DFT results

## hexagonal InGaS3 in P6_3/mmc, no. 194
DFT (PBE) results
remark: without LO-TO splitting
highest Γ-point phonon frequency: 348 1/cm

## monoclinic Pt2Ni2GeSi3 in Pm, no. 6, -1.6% (100) biaxial strain
PET-OMat-S (machine-learned potential) results
volume per atom: 14.0 Å^3/atom